{"formula": "triclinic Bi3 O8 Ta1(-1 1 1) surface", "sg": "P-1", "xc": "r²SCAN", "surface formation energy [J/m2]": 0.6}
{"formula": "NaFeO2", "sg": "P31c", "case": "(11-20) surface", "xc": "r²SCAN", "remark": "perhaps lowered by a distortion", "surface formation energy [J/m2]": 0.8}
{"formula": "orthorhombic H13 Sr2 Th4(1 1 0) surface", "sg": "Pmm2", "xc": "r²SCAN", "surface formation energy [J/m2]": 0.8}
{"formula": "8H-SiC(21-30) surface", "xc": "r²SCAN", "surface formation energy [J/m2]": 3.4, "experimental value": "SiC (phase not stated): mean surface energy 2.8 J/m² (ceramic)"}